{"formula": "Ca₃PCl₃ perovskite", "case": "strained +2.4% in shear between [110] and [001]", "xc": "PBEsol", "elastic strain energy [meV atom⁻¹]": 0.964, "τ_shear [GPa]": 0.508}